Crystal  System  Theory  Remark  Site-projected s spin magnetisation (PAW sphere) [electrons]  p-projected spin density integrated over the atomic PAW sphere [electrons]  nd↑ − nd↓ in the atom's PAW sphere [electrons]
a-InGaZnO₄ (cooling rate 270 K/ps)  Zn atom (neighbours O at 1.88, 1.90 and 1.95 Å; nearest metal Zn at 3.07 Å; 2.02 Å from the defect) at an O vacancy (charge +1; the missing O was bonded to 1 Ga and 2 Zn; nearest metals Ga at 1.6 Å, Zn at 2.0 Å, Zn at 2.4 Å, Ga at 2.7 Å and Ga at 2.7 Å)  r²SCAN  a learned potential made the glass; this form is never the stable one in HSE06  0.002  0.011  0.013